DFT results

Ag4AlCa2Zn3 (P-4m2, #115) by r²SCAN -> Ag 4d electron count per atom (filled states) 9.9, mean energy of the filled silver 4d states measured from the Fermi level -5.30 eV, Zn 3d electron count per atom (filled states) 10, mean energy of the filled zinc 3d states measured from the Fermi level -7.56 eV, Al 3p electron count per atom (filled states) 3.0, mean energy of the filled aluminum 3p states measured from the Fermi level -2.70 eV
Bi2Rh2VY (Pmn21, #31) by r²SCAN -> Bi 6s electron count per atom (filled states) 1.6, bismuth 6s band centre (filled states only, valence band top at zero) -11.32 eV, Bi 6p electron count per atom (filled states) 3.5, bismuth 6p band centre (filled states only, valence band top at zero) -3.07 eV
Ag2S4Tl2U (C2/m, #12) by r²SCAN -> U 5f electron count per atom (filled states) 2.9, uranium 5f band centre (filled states only, valence band top at zero) -0.86 eV, S 3p electron count per atom (filled states) 4.6, sulfur 3p band centre (filled states only, valence band top at zero) -3.17 eV
Hf6Zn7 (R-3m, #166) by r²SCAN -> Hf 5d electron count per atom (filled states) 3.4, mean energy of the filled hafnium 5d states measured from the Fermi level -1.58 eV, Zn 3d electron count per atom (filled states) 9.9, mean energy of the filled zinc 3d states measured from the Fermi level -7.32 eV
La2Fe2In (Immm) by r²SCAN -> In 5s electron count per atom (filled states) 1.2, mean energy of the filled indium 5s states measured from the Fermi level -5.89 eV, In 5p electron count per atom (filled states) 2.5, mean energy of the filled indium 5p states measured from the Fermi level -1.92 eV
Cl6NiPdRb2 (Fm-3m, #225) by r²SCAN+U -> Rb 4p electron count per atom (filled states) 6.0, rubidium 4p band centre (filled states only, valence band top at zero) -9.05 eV, Ni 3d electron count per atom (filled states) 8.3, nickel 3d band centre (filled states only, valence band top at zero) -3.43 eV, Pd 4d electron count per atom (filled states) 8.6, palladium 4d band centre (filled states only, valence band top at zero) -2.16 eV
CuZn2Ga (P4/mmm) by r²SCAN -> Cu 3d electron count per atom (filled states) 9.8, mean energy of the filled copper 3d states measured from the Fermi level -3.62 eV, Zn 3d electron count per atom (filled states) 10, mean energy of the filled zinc 3d states measured from the Fermi level -7.99 eV, Ga 4s electron count per atom (filled states) 1.6, mean energy of the filled gallium 4s states measured from the Fermi level -6.57 eV
Ac2K3NpSe6 (C2/m, #12) by r²SCAN+rVV10 -> Np 5f electron count per atom (filled states) 4.2, neptunium 5f band centre (filled states only, valence band top at zero) -0.28 eV, Se 4p electron count per atom (filled states) 4.8, selenium 4p band centre (filled states only, valence band top at zero) -2.27 eV
Pr5C2Br8 (P-1) by r²SCAN+rVV10 -> Pr 5d electron count per atom (filled states) 1.9, C 2p electron count per atom (filled states) 3.1, carbon 2p band centre (filled states only, valence band top at zero) -3.92 eV, Br 4p electron count per atom (filled states) 5.3, bromine 4p band centre (filled states only, valence band top at zero) -4.65 eV
F4MoNa2O2 (P21/c, #14) by r²SCAN -> Mo 4d electron count per atom (filled states) 3.2, molybdenum 4d band centre (filled states only, valence band top at zero) -3.80 eV, O 2p electron count per atom (filled states) 4.6, oxygen 2p band centre (filled states only, valence band top at zero) -1.65 eV, F 2p electron count per atom (filled states) 5.6, fluorine 2p band centre (filled states only, valence band top at zero) -2.54 eV
RbLiTeO3·2H2O (P1, #1) by r²SCAN -> Te 5p electron count per atom (filled states) 2.0, tellurium 5p band centre (filled states only, valence band top at zero) -3.53 eV, O 2p electron count per atom (filled states) 5.1, oxygen 2p band centre (filled states only, valence band top at zero) -2.63 eV
AlBiO6Os (P312, #149) by r²SCAN -> Os 5d electron count per atom (filled states) 5.1, mean energy of the filled osmium 5d states measured from the Fermi level -5.30 eV, O 2p electron count per atom (filled states) 4.9, mean energy of the filled oxygen 2p states measured from the Fermi level -4.22 eV